- YNaAt4 (space group P2/m, monoclinic): r2SCAN+rVV10 in-plane conduction-band effective mass 0.60 mₑ, m_e* (DOS) 3.3 mₑ, conduction-band effective DOS at 300 K 1.5e+20 cm⁻³, energy separation between the two lowest conduction bands 1.05 eV, effective mass of a hole (m*_h) 1.1 mₑ, in-plane m_h* 0.91 mₑ
- In2ZnCl2F2 (space group C2/m, monoclinic): r2SCAN+rVV10 in-plane conduction-band effective mass 0.42 mₑ, m_e* (DOS) 1.8 mₑ, conduction-band effective DOS at 300 K 6.2e+19 cm⁻³, energy separation between the two lowest conduction bands 0.56 eV, effective mass of a hole (m*_h) 0.71 mₑ, in-plane m_h* 0.57 mₑ
- CdBrF (space group P21/m, monoclinic): r2SCAN+rVV10 in-plane conduction-band effective mass 0.35 mₑ, m_e* (DOS) 0.35 mₑ, conduction-band effective DOS at 300 K 5.3e+18 cm⁻³, energy separation between the two lowest conduction bands 2.28 eV, effective mass of a hole (m*_h) 1.2 mₑ, in-plane m_h* 0.84 mₑ
- NbAgS3 (space group P-1, triclinic): r2SCAN+rVV10 in-plane conduction-band effective mass 0.32 mₑ, m_e* (DOS) 0.92 mₑ, conduction-band effective DOS at 300 K 2.2e+19 cm⁻³, energy separation between the two lowest conduction bands 0.30 eV, effective mass of a hole (m*_h) 0.43 mₑ, in-plane m_h* 0.31 mₑ
- CrNaBr4 (space group C2/m, monoclinic): r2SCAN+U+rVV10 in-plane conduction-band effective mass 1.6 mₑ, m_e* (DOS) 4.0 mₑ, conduction-band effective DOS at 300 K 2e+20 cm⁻³, E(next same-spin CB) − E(lowest CB) 0.38 eV, exchange splitting between the conduction band minima of the two spin channels 1.32 eV, effective mass of a hole (m*_h) 1.8 mₑ
- Pd(AsF6)Br (space group P1): r2SCAN+rVV10 in-plane conduction-band effective mass 0.18 mₑ, m_e* (DOS) 3.0 mₑ, conduction-band effective DOS at 300 K 1.3e+20 cm⁻³, energy separation between the two lowest conduction bands 2.97 eV, effective mass of a hole (m*_h) 2.8 mₑ, in-plane m_h* 1.9 mₑ
- PtN2S2 (space group C2/m): r2SCAN+rVV10 in-plane conduction-band effective mass 0.52 mₑ, m_e* (DOS) 3.8 mₑ, conduction-band effective DOS at 300 K 1.9e+20 cm⁻³, energy separation between the two lowest conduction bands 0.58 eV, effective mass of a hole (m*_h) 2.0 mₑ, in-plane m_h* 1.4 mₑ
- C6H28As4N2O20Zn4 (space group P-1, triclinic): r2SCAN+rVV10 in-plane conduction-band effective mass 0.47 mₑ, m_e* (DOS) 0.82 mₑ, conduction-band effective DOS at 300 K 1.9e+19 cm⁻³, energy separation between the two lowest conduction bands 1.52 eV, effective mass of a hole (m*_h) 14 mₑ, in-plane m_h* 9.5 mₑ
- SmPSe4 (space group P-1): r2SCAN+rVV10 in-plane conduction-band effective mass 0.65 mₑ, m_e* (DOS) 1.4 mₑ, conduction-band effective DOS at 300 K 4.1e+19 cm⁻³, energy separation between the two lowest conduction bands 0.43 eV, effective mass of a hole (m*_h) 1.7 mₑ, in-plane m_h* 1.7 mₑ
- GeP (space group Cmc21, orthorhombic): r2SCAN+rVV10 in-plane conduction-band effective mass 0.30 mₑ, m_e* (DOS) 0.54 mₑ, conduction-band effective DOS at 300 K 1e+19 cm⁻³, energy separation between the two lowest conduction bands 0.33 eV, effective mass of a hole (m*_h) 0.68 mₑ, in-plane m_h* 1.2 mₑ
- NbO2Br (space group Pnma, orthorhombic): r2SCAN+rVV10 in-plane conduction-band effective mass 0.51 mₑ, m_e* (DOS) 1.1 mₑ, conduction-band effective DOS at 300 K 2.8e+19 cm⁻³, energy separation between the two lowest conduction bands 0.00 eV, effective mass of a hole (m*_h) 2.1 mₑ, in-plane m_h* 1.7 mₑ
- ordered VI1.5Br0.5 (space group C2/m, monoclinic): r2SCAN+U+rVV10 in-plane conduction-band effective mass 2.0 mₑ, m_e* (DOS) 5.4 mₑ, conduction-band effective DOS at 300 K 3.2e+20 cm⁻³, E(next same-spin CB) − E(lowest CB) 0.00 eV, effective mass of a hole (m*_h) 9.6 mₑ, in-plane m_h* 7.8 mₑ
- SiTe2 (space group P21/c, monoclinic): r2SCAN+rVV10 in-plane conduction-band effective mass 0.60 mₑ, m_e* (DOS) 0.75 mₑ, conduction-band effective DOS at 300 K 1.6e+19 cm⁻³, energy separation between the two lowest conduction bands 0.16 eV, effective mass of a hole (m*_h) 0.67 mₑ, in-plane m_h* 0.70 mₑ
- C3H4CuN3S (space group P21/c, monoclinic): r2SCAN+rVV10 in-plane conduction-band effective mass 2.3 mₑ, m_e* (DOS) 3.5 mₑ, conduction-band effective DOS at 300 K 1.6e+20 cm⁻³, energy separation between the two lowest conduction bands 0.00 eV, effective mass of a hole (m*_h) 9.0 mₑ, in-plane m_h* 6.0 mₑ
- YSbSe3 (space group P21/m): r2SCAN+rVV10 in-plane conduction-band effective mass 0.38 mₑ, m_e* (DOS) 1.2 mₑ, conduction-band effective DOS at 300 K 3.4e+19 cm⁻³, energy separation between the two lowest conduction bands 0.34 eV, effective mass of a hole (m*_h) 0.69 mₑ, in-plane m_h* 0.66 mₑ
- Sn2CdO2BrCl (space group Cm, monoclinic): r2SCAN+rVV10 in-plane conduction-band effective mass 0.41 mₑ, m_e* (DOS) 0.81 mₑ, conduction-band effective DOS at 300 K 1.8e+19 cm⁻³, energy separation between the two lowest conduction bands 0.36 eV, effective mass of a hole (m*_h) 1.4 mₑ, in-plane m_h* 1.4 mₑ
- BiPS4 (space group P21/c, monoclinic): r2SCAN+rVV10 in-plane conduction-band effective mass 0.58 mₑ, m_e* (DOS) 1.5 mₑ, conduction-band effective DOS at 300 K 4.8e+19 cm⁻³, energy separation between the two lowest conduction bands 0.03 eV, effective mass of a hole (m*_h) 3.5 mₑ, in-plane m_h* 3.6 mₑ
- MoCuTeO6 (space group P21212, orthorhombic): r2SCAN+rVV10 in-plane conduction-band effective mass 4.7 mₑ, m_e* (DOS) 7.2 mₑ, conduction-band effective DOS at 300 K 4.9e+20 cm⁻³, E(next same-spin CB) − E(lowest CB) 0.00 eV, exchange splitting between the conduction band minima of the two spin channels 1.14 eV, effective mass of a hole (m*_h) 5.2 mₑ
- GeV2Br6 (space group C2/m, monoclinic): r2SCAN+U+rVV10 in-plane conduction-band effective mass 0.73 mₑ, m_e* (DOS) 1.1 mₑ, conduction-band effective DOS at 300 K 2.9e+19 cm⁻³, E(next same-spin CB) − E(lowest CB) 0.26 eV, effective mass of a hole (m*_h) 3.6 mₑ, in-plane m_h* 2.9 mₑ
- NH4SmHP3O10 (space group P-1, triclinic): r2SCAN+rVV10 in-plane conduction-band effective mass 0.56 mₑ, m_e* (DOS) 0.53 mₑ, conduction-band effective DOS at 300 K 9.8e+18 cm⁻³, energy separation between the two lowest conduction bands 0.68 eV, effective mass of a hole (m*_h) 6.3 mₑ, in-plane m_h* 6.8 mₑ
- In2SiF6 (space group Fmmm, orthorhombic): r2SCAN+rVV10 in-plane conduction-band effective mass 0.79 mₑ, m_e* (DOS) 1.2 mₑ, conduction-band effective DOS at 300 K 3.4e+19 cm⁻³, energy separation between the two lowest conduction bands 0.35 eV, effective mass of a hole (m*_h) 0.84 mₑ, in-plane m_h* 1.3 mₑ
- HfTeS4 (space group C2/m, monoclinic): r2SCAN+rVV10 in-plane conduction-band effective mass 0.28 mₑ, m_e* (DOS) 0.86 mₑ, conduction-band effective DOS at 300 K 2e+19 cm⁻³, energy separation between the two lowest conduction bands 0.22 eV, effective mass of a hole (m*_h) 0.32 mₑ, in-plane m_h* 0.24 mₑ
- NH4NiPO4·H2O (space group Pmn21, orthorhombic): r2SCAN+U+rVV10 in-plane conduction-band effective mass 43 mₑ, m_e* (DOS) 21 mₑ, conduction-band effective DOS at 300 K 2.4e+21 cm⁻³, E(next same-spin CB) − E(lowest CB) 0.00 eV, effective mass of a hole (m*_h) 16 mₑ, in-plane m_h* 11 mₑ
- ThAg2Br8 (space group C2/m, monoclinic): r2SCAN+rVV10 in-plane conduction-band effective mass 2.0 mₑ, m_e* (DOS) 11 mₑ, conduction-band effective DOS at 300 K 9.4e+20 cm⁻³, energy separation between the two lowest conduction bands 1.49 eV, effective mass of a hole (m*_h) 1.6 mₑ, in-plane m_h* 1.2 mₑ
- C20H32Ag2N6O6P2 (space group P-1): r2SCAN+rVV10 in-plane conduction-band effective mass 5.4 mₑ, m_e* (DOS) 7.1 mₑ, conduction-band effective DOS at 300 K 4.8e+20 cm⁻³, energy separation between the two lowest conduction bands 0.89 eV, effective mass of a hole (m*_h) 2.4 mₑ, in-plane m_h* 1.7 mₑ
- GaSbI (space group C2/m, monoclinic): r2SCAN+rVV10 in-plane conduction-band effective mass 0.28 mₑ, m_e* (DOS) 0.88 mₑ, conduction-band effective DOS at 300 K 2.1e+19 cm⁻³, energy separation between the two lowest conduction bands 0.70 eV, effective mass of a hole (m*_h) 0.26 mₑ, in-plane m_h* 0.21 mₑ
- NaC3H2O3N3·H2O (space group P-1): r2SCAN+rVV10 in-plane conduction-band effective mass 5.3 mₑ, m_e* (DOS) 7.3 mₑ, conduction-band effective DOS at 300 K 4.9e+20 cm⁻³, energy separation between the two lowest conduction bands 0.11 eV, effective mass of a hole (m*_h) 18 mₑ, in-plane m_h* 20 mₑ
- C9H6EuN3O7 (space group P-1, triclinic): r2SCAN+rVV10 in-plane conduction-band effective mass 9.5 mₑ, m_e* (DOS) 8.7 mₑ, conduction-band effective DOS at 300 K 6.5e+20 cm⁻³, E(next same-spin CB) − E(lowest CB) 0.01 eV, exchange splitting between the conduction band minima of the two spin channels 2.18 eV, effective mass of a hole (m*_h) 9.9 mₑ
- Bi7La2O14 (space group P1, triclinic): r2SCAN+rVV10 in-plane conduction-band effective mass 4.0 mₑ, m_e* (DOS) 7.2 mₑ, conduction-band effective DOS at 300 K 4.8e+20 cm⁻³, E(next same-spin CB) − E(lowest CB) 2.30 eV, effective mass of a hole (m*_h) 5.3 mₑ, in-plane m_h* 3.8 mₑ
- Sc2CeI6 (space group C2/m, monoclinic): r2SCAN+rVV10 in-plane conduction-band effective mass 1.5 mₑ, m_e* (DOS) 2.1 mₑ, conduction-band effective DOS at 300 K 7.7e+19 cm⁻³, E(next same-spin CB) − E(lowest CB) 0.02 eV, effective mass of a hole (m*_h) 7.9 mₑ, in-plane m_h* 6.2 mₑ
- C12H10CoN6O6 (space group P21/c, monoclinic): r2SCAN+rVV10 in-plane conduction-band effective mass 2.2 mₑ, m_e* (DOS) 3.4 mₑ, conduction-band effective DOS at 300 K 1.6e+20 cm⁻³, E(next same-spin CB) − E(lowest CB) 0.00 eV, exchange splitting between the conduction band minima of the two spin channels 0.40 eV, m*_DOS,h 18 mₑ
- PrTeI (space group Pmmn, orthorhombic): r2SCAN+rVV10 in-plane conduction-band effective mass 0.35 mₑ, m_e* (DOS) 0.53 mₑ, conduction-band effective DOS at 300 K 9.6e+18 cm⁻³, energy separation between the two lowest conduction bands 0.06 eV, effective mass of a hole (m*_h) 0.24 mₑ, in-plane m_h* 0.16 mₑ